* InV2O5 (No. 59): PBE+U mean atomic volume 12.9 Å³ per atom
* SnHfO4 (No. 123): GGA-PBEsol hole conductivity effective mass (directional harmonic mean) 0.902 m_0